PBEsol ΔSCF on r2SCAN+rVV10 geometries run on Ru(0001) with a quarter monolayer of atomic oxygen adsorbed at hcp hollows in a (2×2) arrangement, Si atom (bonded to N and 3 C) of intact adsorbed SiMe3(NEt2), surface coverage 0.99 nm⁻² (remark: not checked against measurements; the hole is probably overscreened in this small cell) finished: core-level Si 2p3/2 binding-energy shift (relative to Si bonded to N and 3 C in gaseous SiMe3(NEt2), after adding the adsorbate-free surface's work function) = -0.04 eV
PBEsol ΔSCF on r2SCAN+rVV10 geometries run on amorphous SiO2 with 4.1 OH per nm², Si atom (in C3H7ClSi; bonded to C and Cl, and to 2 O of the surface) of the adsorbed product of the step O-H* + O-Si(nPr)Cl2* → (O)2Si(nPr)Cl* + HCl (earlier: Si(nPr)Cl3 binds at O-H and loses Cl as HCl), coverage 0.69 per nm² (remark: not checked against measurements; one small patch, and a learned potential made the glass; the surface is metastable, as it has a lower form; the product may have lower forms) finished: core-level Si 2p3/2 binding-energy shift (relative to Si bonded to C and 3 Cl in gaseous Si(nPr)Cl3) = -0.44 eV
r2SCAN ΔSCF on r2SCAN+rVV10 geometries run on hydroxyl-covered (0001) face of alpha-Al2O3 bearing 15.3 bridged OH groups per square nanometre, Si atom (bonded to 4 F, and to O of the surface) of intact adsorbed SiF4, surface coverage 0.73 nm⁻² (remark: not checked against measurements; a bond of the surface opens) finished: Si 2p3/2 core-level shift with respect to Si bound to 4 F atoms in gaseous SiF4 = -3.50 eV, Si 2p3/2 CLS in the initial-state approximation, relative to Si bonded to 4 F in an isolated SiF4 molecule = -1.84 eV, final-state term of ΔBE(Si 2p3/2) vs. gas-phase SiF4 (reference Si bonded to 4 F) = -1.66 eV
RPBE ΔSCF on r2SCAN+rVV10 geometries run on clean RuAl(110), Si atom (bonded to C and 3 Cl) of intact adsorbed SiMeCl3, surface coverage 1.00 nm⁻² (remark: not checked against measurements; at best metastable, as a reacted form is lower) finished: core-level Si 2p3/2 binding-energy shift (relative to Si bonded to C and 3 Cl in gaseous SiMeCl3, after adding the adsorbate-free surface's work function) = -1.59 eV
PBEsol ΔSCF on r2SCAN+rVV10 geometries run on bare NiSi(010), in the setting Pnma, whose b is the shortest axis, Si atom (bonded to 2 H and 2 N, and to 2 Ni of the surface) of intact adsorbed SiH2(NMe2)2, coverage 0.89 per nm² (remark: not checked against measurements; the thin slab distorts; the surface is metastable, as it has a lower form) finished: core-level Si 2p3/2 binding-energy shift (relative to Si bonded to 2 H and 2 N in gaseous SiH2(NMe2)2, after adding the adsorbate-free surface's work function) = -0.46 eV
PBEsol ΔSCF on r2SCAN+rVV10 geometries run on 0.25 ML O(fcc)/Ir(111)-(2×2), Si atom (in SiH; bonded to H, and to O and 3 Ir of the surface; one of 2 alike) of reacted Si2H6 (split into HOSi (with O from the slab, on Ir), 4 × H (on Ir) and SiH (on Ir and O)), surface coverage 0.98 nm⁻² (remark: not checked against measurements; other products may be lower) finished: Si 2p3/2 binding energy shift with respect to Si bound to 3 H and another Si in gaseous Si2H6 (adsorbate-free surface's work function added) = -0.29 eV
r2SCAN ΔSCF on r2SCAN+rVV10 geometries run on bare Si(100), with buckled dimers (p(2×2)), Si atom (in SiH3; bonded to 3 H, and to Si of the surface) of reacted SiH3(NEt2) (split into SiH3 (on Si) and C4H10N (on Si)), coverage 0.85 per nm² (remark: not checked against measurements; other products may be lower) finished: core-level Si 2p3/2 binding-energy shift (relative to Si bonded to 3 H and N in gaseous SiH3(NEt2)) = -1.58 eV, initial-state part of the Si 2p3/2 shift (relative to Si bonded to 3 H and N in gaseous SiH3(NEt2)) = 0.60 eV, final-state (screening) part of the Si 2p3/2 shift (relative to Si bonded to 3 H and N in gaseous SiH3(NEt2)) = -2.18 eV
RPBE ΔSCF on r2SCAN+rVV10 geometries run on clean TiN(100), Si atom (bonded to H and 3 C) of intact adsorbed SiHMe3, surface coverage 0.86 nm⁻² (remark: not checked against measurements; the hole is probably overscreened in this small cell) finished: core-level Si 2p3/2 binding-energy shift (relative to Si bonded to H and 3 C in gaseous SiHMe3, after adding the adsorbate-free surface's work function) = -1.32 eV
HSE06 ΔSCF on r2SCAN+rVV10 geometries run on (-111)-oriented monoclinic HfO2 after surface hydroxylation (2.3 × 10¹⁴ terminal and 2.3 × 10¹⁴ bridging OH groups/cm²), Si atom (in C4H12NSi; bonded to N and 2 C, and to O of the surface) of the adsorbed product of the step O-H* + SiMe2(NMe2)2 → O-SiMe2(NMe2)* + HNMe2, surface coverage 0.76 nm⁻² (remark: not checked against measurements; the product may have lower forms) finished: XPS chemical shift of Si 2p3/2 relative to silicon bonded to 2 N and 2 C in gaseous BDMADMS = 0.09 eV
r2SCAN ΔSCF on r2SCAN+rVV10 geometries run on OH-terminated amorphous InGaZnO4 (6.9 OH nm⁻²), Si atom (in C2H6Si; bonded to 2 C, and to 2 O of the surface) of the adsorbed product of the step O-H* + O-SiMe2(NMe2)* → (O)2SiMe2* + HNMe2 (earlier: SiMe2(NMe2)2 binds at O-H and loses NMe2 as HNMe2), surface coverage 0.86 nm⁻² (remark: not checked against measurements; one small patch, and a learned potential made the glass; the surface is metastable, as it has a lower form; the product may have lower forms) finished: XPS chemical shift of Si 2p3/2 relative to silicon bonded to 2 N and 2 C in gaseous BDMADMS = -0.38 eV, initial-state part of the Si 2p3/2 shift (relative to Si bonded to 2 N and 2 C in gaseous SiMe2(NMe2)2) = 0.35 eV, final-state (screening) part of the Si 2p3/2 shift (relative to Si bonded to 2 N and 2 C in gaseous SiMe2(NMe2)2) = -0.73 eV
r2SCAN ΔSCF on r2SCAN+rVV10 geometries run on β-Si3N4(0001) with 6.0 NH2 and 6.0 NH per nm², Si atom (in F2Si; bonded to 2 F, and to N and Si of the surface) of reacted SiF2 (turned into F2H2NSi (with NH2 from the slab, on Si)), coverage 0.67 per nm² (remark: not checked against measurements; other products may be lower) finished: Si 2p3/2 core-level shift with respect to Si bound to 2 F atoms in gaseous SiF2 = -4.22 eV, Si 2p3/2 CLS in the initial-state approximation, relative to Si bonded to 2 F in an isolated SiF2 molecule = -1.78 eV, final-state term of ΔBE(Si 2p3/2) vs. gas-phase SiF2 (reference Si bonded to 2 F) = -2.44 eV
PBEsol ΔSCF on r2SCAN+rVV10 geometries run on Co(0001) (clean surface), Si atom (in Cl2Si; bonded to 2 Cl, and to 2 Co of the surface) of reacted SiCl4 (split into Cl2Si (on Co) and 2 × Cl (on Co)), surface coverage 1.19 nm⁻² (remark: not checked against measurements; other products may be lower) finished: silicon 2p3/2 core-electron binding energy shift (ΔCEBE) from Si bonded to 4 Cl in gaseous SiCl4, after addition of the work function of the surface without adsorbate = -4.34 eV
RPBE ΔSCF on r2SCAN+rVV10 geometries run on bare Cu(111), Si atom (in C6H16NSi; bonded to 2 H and N, and to 3 Cu of the surface) of reacted SiH3(NiPr2) (split into C6H16NSi (on Cu) and H (on Cu)), coverage 1.14 per nm² (remark: not checked against measurements; other products may be lower) finished: shift in Si 2p3/2 binding energy from that of Si bonded to 3 H and N in SiH3(NiPr2) vapor, after adding the surface's pre-adsorption work function = -1.68 eV
r2SCAN ΔSCF on r2SCAN+rVV10 geometries run on bare C54-TiSi2(001), Si atom (bonded to 3 H and N; one of 2 alike) of intact adsorbed trisilylamine, coverage 0.64 per nm² (remark: not checked against measurements; the thin slab distorts; the surface is metastable, as it has a lower form; at best metastable, as a reacted form is lower; a bond of the surface opens) finished: shift in Si 2p3/2 binding energy from that of Si bonded to 3 H and N in SiH3(NSi2H6) vapor, after adding the surface's pre-adsorption work function = -1.94 eV, initial-state part of the Si 2p3/2 shift (relative to Si bonded to 3 H and N in gaseous SiH3(NSi2H6), after adding the adsorbate-free surface's work function) = 0.39 eV, final-state (screening) part of the Si 2p3/2 shift (relative to Si bonded to 3 H and N in gaseous SiH3(NSi2H6), after adding the adsorbate-free surface's work function) = -2.33 eV
PBEsol ΔSCF on r2SCAN+rVV10 geometries run on hydroxylated MgO(111), with 13.1 bridging OH per nm², Si atom (bonded to 4 Cl, and to O of the surface) of intact adsorbed SiCl4, coverage 1.09 per nm² (remark: not checked against measurements; a bond of the surface opens) finished: Si 2p3/2 core-level shift with respect to Si bound to 4 Cl atoms in gaseous SiCl4 = -3.87 eV
RPBE ΔSCF on r2SCAN+rVV10 geometries run on bare CoSi2(111), ending in a Si-Co-Si trilayer, Si atom (in C6H18N3Si; bonded to 3 N, and to Co of the surface) of reacted SiH(NMe2)3 (split into C6H18N3Si (on Co and Si) and H (on Co)), coverage 0.91 per nm² (remark: not checked against measurements; other products may be lower) finished: core-level Si 2p3/2 binding-energy shift (relative to Si bonded to H and 3 N in gaseous SiH(NMe2)3, after adding the adsorbate-free surface's work function) = 0.31 eV
r2SCAN ΔSCF on r2SCAN+rVV10 geometries run on Al(111) (clean surface), Si atom (in Cl3Si; bonded to 3 Cl, and to Al of the surface) of reacted SiCl4 (split into Cl3Si (on Al) and Cl (on Al)), surface coverage 0.91 nm⁻² (remark: not checked against measurements; other products may be lower) finished: silicon 2p3/2 core-electron binding energy shift (ΔCEBE) from Si bonded to 4 Cl in gaseous SiCl4, after addition of the work function of the surface without adsorbate = -4.44 eV, initial-state Si 2p3/2 CLS vs Si bonded to 4 Cl in SiCl4(g), after adding Φ of the adsorbate-free surface = -1.72 eV, screening contribution to the Si 2p3/2 binding energy shift with respect to Si bound to 4 Cl in gaseous SiCl4, with the work function of the adsorbate-free surface added = -2.72 eV
r2SCAN ΔSCF on r2SCAN+rVV10 geometries run on W(110) (clean surface), Si atom (in SiH; bonded to H, and to 4 W of the surface) of reacted SiH2I2 (split into SiH2 (on W) and 2 × I (on W)), surface coverage 0.88 nm⁻² (remark: not checked against measurements; other products may be lower) finished: vacuum-referenced Si 2p3/2 binding-energy shift (work function of the adsorbate-free surface added) vs. gas-phase SiH2I2 (Si bonded to 2 H and 2 I) = -3.70 eV, silicon 2p3/2 binding-energy shift due to initial-state effects, relative to Si bonded to 2 H and 2 I in an isolated SiH2I2 molecule, aligned to vacuum by adding the adsorbate-free slab's work function = -0.79 eV, final-state (screening) part of the Si 2p3/2 shift (relative to Si bonded to 2 H and 2 I in gaseous SiH2I2, after adding the adsorbate-free surface's work function) = -2.91 eV
RPBE ΔSCF on r2SCAN+rVV10 geometries run on Mo(110) (clean surface), Si atom (bonded to H, and to 3 Mo of the surface) of intact adsorbed Si2H6, surface coverage 0.89 nm⁻² (remark: not checked against measurements; partly dissociated, with a bond stretched by over 18%; at best metastable, as a reacted form is lower) finished: Si 2p3/2 binding energy shift with respect to Si bound to 3 H and another Si in gaseous Si2H6 (adsorbate-free surface's work function added) = -2.21 eV